Compound, Symmetry, Theory, Remark, Formation energy [eV/atom]
Ta2WNbSe8, P-6m2, DFT (LDA), doubtful: it includes the strain energy of another functional's geometry, -0.74
hexagonal GaPtMg, P-6m2, DFT-PBEsol, -, -0.65
rhombohedral Sb4Te3, R-3m, MACE-MPA-0 (machine-learned potential), -, -0.10
rhombohedral Zn3Hg2SSe4, R3m, r2SCAN+D3(BJ), doubtful: it includes the strain energy of another functional's geometry, -0.57
tetragonal Mo4WTa5, P4/mmm, MACE-MPA-0 (machine-learned potential), -, -0.17
orthorhombic Au3Co3Mn2, Pmmm, hybrid DFT (HSE06), doubtful: it relaxed to a cell whose proportions differ from the given one's by over 8%, -0.26
tetragonal Ir6VSc, P4/mmm, TPSS, doubtful: it includes the strain energy of another functional's geometry, -0.56
rhombohedral BiLuO3, R3c, DFT (r2SCAN), -, -2.53
Ga3Al4P6Sb, R3m, DFT (r2SCAN), -, -0.56
rhombohedral GaHf2N, R3m, DFT (r2SCAN), -, -1.25
monoclinic InSn3Ni4, Cm, DFT-PBEsol, -, -0.25
tetragonal Zn2GeSiP4, I-4, SevenNet-0 (machine-learned potential), -, -0.27